Simulation summary

* La5ZnGe2 (I4/mcm): r²SCAN electrons per atom (filled shells, La 5d) 2.3, band centre from the Fermi level (filled shells, La 5d) -1.35 eV, electrons per atom (filled shells, La 4f) 0.1, band centre from the Fermi level (filled shells, La 4f) -1.02 eV, electrons per atom (filled shells, Zn 3d) 9.9, band centre from the Fermi level (filled shells, Zn 3d) -6.78 eV
* Co4Ni15Ga (P4/mmm, tetragonal): r²SCAN electrons per atom (filled shells, Ga 4p) 2.6, band centre from the Fermi level (filled shells, Ga 4p) -4.49 eV
* KGdMo2O8 (P-1): r²SCAN electrons per atom (filled shells, Mo 4d) 3.4, band centre from the valence band top (filled shells, Mo 4d) -3.70 eV, electrons per atom (filled shells, O 2p) 4.8, band centre from the valence band top (filled shells, O 2p) -2.00 eV
* C10H8BrNO2 (P-1): r2SCAN+rVV10 electrons per atom (filled shells, N 2p) 3.5, band centre from the valence band top (filled shells, N 2p) -6.43 eV, electrons per atom (filled shells, Br 4p) 5.1, band centre from the valence band top (filled shells, Br 4p) -3.10 eV